{"compound": "clean NiSi(010) surface (indexed in Pnma with b as the shortest axis)", "system": "surface Si atom (bonded to 6 Ni and Si, and to Mo of the adsorbate; 1.1 Å below the adsorbate-free surface's top heavy atom) beside intact adsorbed MoO2Cl2, coverage 0.89 per nm²", "method": "r²SCAN on r²SCAN+rVV10 geometries", "remark": "the thin slab distorts; the surface is metastable, as it has a lower form", "Bader charge on Si in the ground state [e]": 0.36, "Bader charge of Si with the core hole (hole charge included) [e]": -0.45}
{"compound": "adsorbate-free (111) surface of CoSi2 with Si/Co/Si as its top three atomic layers", "system": "surface Si atom (bonded to 3 Co and 3 Si, and to Br of the adsorbate; 0.1 Å below the adsorbate-free surface's top heavy atom) beside adsorbed atomic Br, coverage 0.91 per nm²", "method": "r²SCAN on r²SCAN+rVV10 geometries", "Bader charge on Si in the ground state [e]": 0.82, "Bader charge of Si with the core hole (hole charge included) [e]": -0.15}
{"compound": "(101) surface of α-cristobalite SiO2 with OCH3 at a coverage of 4.9 nm⁻²", "system": "surface Si atom (bonded to 4 O; 3.3 Å below the surface's top heavy atom; one of 4 alike)", "method": "r²SCAN on r²SCAN+rVV10 geometries", "Bader charge on Si in the ground state [e]": 3.24, "Bader charge of Si with the core hole (hole charge included) [e]": 3.52}
{"compound": "niobium nitride (NbN)", "space_group": "No. 187", "system": "Si substituting for Nb", "method": "DFT-r2SCAN", "Bader charge on Si [e]": 1.19, "magnetic moment on the Si atom [μ_B]": 0.0, "trace of the relaxation volume tensor [Å3]": -1.2, "minimum Si-N distance [Å]": 1.97}